Calculated properties

| Crystal | Functional | Remark | Result |
|---|---|---|---|
| amorphous indium silicon tungsten oxide (In₀.₈₃Si₀.₁W₀.₀₇O₁.₆₅₅) | r²SCAN+rVV10 | a learned potential made the glass; this method failed its lab check; its conductivities tend to be low | 600 K thermal conductivity by the Allen-Feldman (AF) method 0.775 W/(m K) |
| amorphous As-Te-Sn-Sb (33 at.% Te, 10 at.% Sn and 7 at.% Sb, balance As) | r²SCAN+rVV10 | a learned potential made the glass; this method failed its lab check; its conductivities tend to be low | 100 K thermal conductivity by the Allen-Feldman (AF) method 0.146 W/(m K); 150 K thermal conductivity by the Allen-Feldman (AF) method 0.152 W/(m K); 200 K thermal conductivity by the Allen-Feldman (AF) method 0.155 W/(m K); 250 K thermal conductivity by the Allen-Feldman (AF) method 0.156 W/(m K); 400 K thermal conductivity by the Allen-Feldman (AF) method 0.158 W/(m K); 500 K thermal conductivity by the Allen-Feldman (AF) method 0.158 W/(m K) |
| amorphous Ge-S-Sb-Si (30 at.% S, 13 at.% Sb and 7 at.% Si, balance Ge) | r²SCAN+rVV10 | a learned potential made the glass; this method failed its lab check; its conductivities tend to be low | 600 K thermal conductivity by the Allen-Feldman (AF) method 0.235 W/(m K) |
| amorphous S-Sb-Ge (24 at.% Sb and 18 at.% Ge, balance S) | r²SCAN+rVV10 | a learned potential made the glass; this method failed its lab check; its conductivities tend to be low | 100 K thermal conductivity by the Allen-Feldman (AF) method 0.144 W/(m K); 150 K thermal conductivity by the Allen-Feldman (AF) method 0.160 W/(m K); 200 K thermal conductivity by the Allen-Feldman (AF) method 0.168 W/(m K); 250 K thermal conductivity by the Allen-Feldman (AF) method 0.173 W/(m K); 400 K thermal conductivity by the Allen-Feldman (AF) method 0.179 W/(m K); 500 K thermal conductivity by the Allen-Feldman (AF) method 0.180 W/(m K) |
| amorphous Sn53Ga38Zn9 oxide | r²SCAN+rVV10 | a learned potential made the glass; this method failed its lab check; its conductivities tend to be low | 600 K thermal conductivity by the Allen-Feldman (AF) method 0.979 W/(m K) |
| amorphous Si59N41 at 2.867 g/cm³ | r²SCAN+rVV10 | a learned potential made the glass; this method failed its lab check; its conductivities tend to be low | 100 K thermal conductivity by the Allen-Feldman (AF) method 0.471 W/(m K); 150 K thermal conductivity by the Allen-Feldman (AF) method 0.710 W/(m K); 200 K thermal conductivity by the Allen-Feldman (AF) method 0.873 W/(m K); 250 K thermal conductivity by the Allen-Feldman (AF) method 0.982 W/(m K); 400 K thermal conductivity by the Allen-Feldman (AF) method 1.15 W/(m K); 500 K thermal conductivity by the Allen-Feldman (AF) method 1.20 W/(m K) |
| amorphous germanium niobium tantalum hafnium oxide (Nb/(Ge+Nb+Ta+Hf) = 0.26, Ta/(Ge+Nb+Ta+Hf) = 0.24, Hf/(Ge+Nb+Ta+Hf) = 0.2) | r²SCAN+rVV10 | a learned potential made the glass; this method failed its lab check; its conductivities tend to be low | 600 K thermal conductivity by the Allen-Feldman (AF) method 0.774 W/(m K) |
| amorphous Si54La40B6 oxide | r²SCAN+rVV10 | a learned potential made the glass; this method failed its lab check; its conductivities tend to be low | 600 K thermal conductivity by the Allen-Feldman (AF) method 0.744 W/(m K) |
| amorphous SiAlON (22 at.% Si, 15.9 at.% Al, 51 at.% O and 11.2 at.% N) | r²SCAN+rVV10 | a learned potential made the glass; this method failed its lab check; its conductivities tend to be low | 100 K thermal conductivity by the Allen-Feldman (AF) method 0.469 W/(m K); 150 K thermal conductivity by the Allen-Feldman (AF) method 0.708 W/(m K); 200 K thermal conductivity by the Allen-Feldman (AF) method 0.883 W/(m K); 250 K thermal conductivity by the Allen-Feldman (AF) method 1.01 W/(m K); 400 K thermal conductivity by the Allen-Feldman (AF) method 1.24 W/(m K); 500 K thermal conductivity by the Allen-Feldman (AF) method 1.31 W/(m K) |
| amorphous silicon barium oxide (Ba/(Si+Ba) = 0.39) | r²SCAN+rVV10 | a learned potential made the glass; this method failed its lab check; its conductivities tend to be low | 100 K thermal conductivity by the Allen-Feldman (AF) method 0.297 W/(m K); 150 K thermal conductivity by the Allen-Feldman (AF) method 0.371 W/(m K); 200 K thermal conductivity by the Allen-Feldman (AF) method 0.422 W/(m K); 250 K thermal conductivity by the Allen-Feldman (AF) method 0.460 W/(m K); 400 K thermal conductivity by the Allen-Feldman (AF) method 0.531 W/(m K); 500 K thermal conductivity by the Allen-Feldman (AF) method 0.558 W/(m K) |
| amorphous aluminum silicon yttrium oxide (Si/(Al+Si+Y) = 0.34, Y/(Al+Si+Y) = 0.23) | r²SCAN+rVV10 | a learned potential made the glass; this method failed its lab check; its conductivities tend to be low | 100 K thermal conductivity by the Allen-Feldman (AF) method 0.436 W/(m K); 150 K thermal conductivity by the Allen-Feldman (AF) method 0.627 W/(m K); 200 K thermal conductivity by the Allen-Feldman (AF) method 0.765 W/(m K); 250 K thermal conductivity by the Allen-Feldman (AF) method 0.864 W/(m K); 400 K thermal conductivity by the Allen-Feldman (AF) method 1.03 W/(m K); 500 K thermal conductivity by the Allen-Feldman (AF) method 1.09 W/(m K) |
| amorphous Ge-Te-Ag (35 at.% Te and 21 at.% Ag, balance Ge) | r²SCAN+rVV10 | a learned potential made the glass; this method failed its lab check; its conductivities tend to be low | 600 K thermal conductivity by the Allen-Feldman (AF) method 0.197 W/(m K) |
| amorphous tantalum zirconium germanium oxide (Zr/(Ta+Zr+Ge) = 0.4, Ge/(Ta+Zr+Ge) = 0.2) | r²SCAN+rVV10 | a learned potential made the glass; this method failed its lab check; its conductivities tend to be low | 600 K thermal conductivity by the Allen-Feldman (AF) method 0.929 W/(m K) |
| amorphous Se-As-Sb-Te (29 at.% As, 22 at.% Sb and 19 at.% Te, balance Se) | r²SCAN+rVV10 | a learned potential made the glass; this method failed its lab check; its conductivities tend to be low | 100 K thermal conductivity by the Allen-Feldman (AF) method 0.135 W/(m K); 150 K thermal conductivity by the Allen-Feldman (AF) method 0.141 W/(m K); 200 K thermal conductivity by the Allen-Feldman (AF) method 0.144 W/(m K); 250 K thermal conductivity by the Allen-Feldman (AF) method 0.145 W/(m K); 400 K thermal conductivity by the Allen-Feldman (AF) method 0.147 W/(m K); 500 K thermal conductivity by the Allen-Feldman (AF) method 0.147 W/(m K) |
| amorphous HfZrON (30.8 at.% Hf, 7.7 at.% Zr, 30.8 at.% O and 30.8 at.% N) | r²SCAN+rVV10 | a learned potential made the glass; this method failed its lab check; its conductivities tend to be low | 600 K thermal conductivity by the Allen-Feldman (AF) method 0.978 W/(m K) |
| amorphous S-Si-Ge (33 at.% Si and 32 at.% Ge, balance S) | r²SCAN+rVV10 | a learned potential made the glass; this method failed its lab check; its conductivities tend to be low | 100 K thermal conductivity by the Allen-Feldman (AF) method 0.232 W/(m K); 150 K thermal conductivity by the Allen-Feldman (AF) method 0.266 W/(m K); 200 K thermal conductivity by the Allen-Feldman (AF) method 0.282 W/(m K); 250 K thermal conductivity by the Allen-Feldman (AF) method 0.291 W/(m K); 400 K thermal conductivity by the Allen-Feldman (AF) method 0.303 W/(m K); 500 K thermal conductivity by the Allen-Feldman (AF) method 0.306 W/(m K) |
| amorphous Hf-Si-O (cation ratio Hf:Si = 55:45) | r²SCAN+rVV10 | a learned potential made the glass; this method failed its lab check; its conductivities tend to be low | 600 K thermal conductivity by the Allen-Feldman (AF) method 0.728 W/(m K) |
| amorphous silicon lithium oxide (Li/(Si+Li) = 0.28) | r²SCAN+rVV10 | a learned potential made the glass; this method failed its lab check; its conductivities tend to be low | 100 K thermal conductivity by the Allen-Feldman (AF) method 0.455 W/(m K); 150 K thermal conductivity by the Allen-Feldman (AF) method 0.645 W/(m K); 200 K thermal conductivity by the Allen-Feldman (AF) method 0.780 W/(m K); 250 K thermal conductivity by the Allen-Feldman (AF) method 0.878 W/(m K); 400 K thermal conductivity by the Allen-Feldman (AF) method 1.05 W/(m K); 500 K thermal conductivity by the Allen-Feldman (AF) method 1.11 W/(m K) |
| amorphous Si₃C (2.384 g/cc) | r²SCAN+rVV10 | a learned potential made the glass; this method failed its lab check; its conductivities tend to be low | 600 K thermal conductivity by the Allen-Feldman (AF) method 0.833 W/(m K) |
| amorphous Te-As (39 at.% As, balance Te) | r²SCAN+rVV10 | a learned potential made the glass; this method failed its lab check; its conductivities tend to be low | 600 K thermal conductivity by the Allen-Feldman (AF) method 0.140 W/(m K) |
| amorphous silicon germanium calcium oxide (Ge/(Si+Ge+Ca) = 0.34, Ca/(Si+Ge+Ca) = 0.11) | r²SCAN+rVV10 | a learned potential made the glass; this method failed its lab check; its conductivities tend to be low | 100 K thermal conductivity by the Allen-Feldman (AF) method 0.401 W/(m K); 150 K thermal conductivity by the Allen-Feldman (AF) method 0.528 W/(m K); 200 K thermal conductivity by the Allen-Feldman (AF) method 0.608 W/(m K); 250 K thermal conductivity by the Allen-Feldman (AF) method 0.663 W/(m K); 400 K thermal conductivity by the Allen-Feldman (AF) method 0.759 W/(m K); 500 K thermal conductivity by the Allen-Feldman (AF) method 0.794 W/(m K) |
| amorphous SiMgON (32.4 at.% Si, 5.3 at.% Mg, 46.7 at.% O and 15.6 at.% N) | r²SCAN+rVV10 | a learned potential made the glass; this method failed its lab check; its conductivities tend to be low | 600 K thermal conductivity by the Allen-Feldman (AF) method 1.30 W/(m K) |
| amorphous In77Si17Ge6 oxide | r²SCAN+rVV10 | a learned potential made the glass; this method failed its lab check; its conductivities tend to be low | 600 K thermal conductivity by the Allen-Feldman (AF) method 0.770 W/(m K) |
| amorphous aluminum silicon tantalum oxide (Si/(Al+Si+Ta) = 0.26, Ta/(Al+Si+Ta) = 0.13) | r²SCAN+rVV10 | a learned potential made the glass; this method failed its lab check; its conductivities tend to be low | 100 K thermal conductivity by the Allen-Feldman (AF) method 0.408 W/(m K); 150 K thermal conductivity by the Allen-Feldman (AF) method 0.623 W/(m K); 200 K thermal conductivity by the Allen-Feldman (AF) method 0.785 W/(m K); 250 K thermal conductivity by the Allen-Feldman (AF) method 0.906 W/(m K); 400 K thermal conductivity by the Allen-Feldman (AF) method 1.11 W/(m K); 500 K thermal conductivity by the Allen-Feldman (AF) method 1.18 W/(m K) |